Computed values

1. TiTa2W4 in #12: PET-OMAD-S (machine-learned potential) bulk modulus B_0 218 GPa
2. Be2Sn2P3Sb in #5, constrained to the Be2Sn2P3As lattice: DFT-PBEsol bulk modulus B_0 88 GPa
3. CaSc2FeO6 in R-3: CHGNet 0.3.0 (machine-learned potential) bulk modulus B_0 88 GPa
4. Rb2K2CdP2 in R-3m: DFT-r2SCAN bulk modulus B_0 16 GPa